DFT results

r²SCAN+rVV10 gives orthorhombic SrSbO2I (space group Cmcm, orthorhombic) a shear modulus G of 27 GPa and a tensile modulus of 69 GPa.
r2SCAN predicts that rhombohedral YBO3(10-14) (space group R-3c, rhombohedral) has a γ_surf of 0.9 J/m^2.